Simulation summary

In the lab, NiAs (NiAs type, P63/mmc) at ambient pressure shows a = 3.6, c = 5.01 Å. In the lab, NiAs (nickeline, P63/mmc) at ambient pressure shows a density of 7.78 g/cm³ (specific gravity). We ran DFT-PBEsol on nickeline (NiAs) in P63/mmc, no. 194 (under 10 GPa) and found that its lattice constant a is 3.533 Å, its lattice constant c is 4.858 Å, its density is 8.453 g/cm³, its mean distance to the nearest neighbour is 2.374 Å, its shortest distance from Ni to its first shell of neighbours is 2.374 Å and its longest distance from Ni to its first shell of neighbours is 2.429 Å.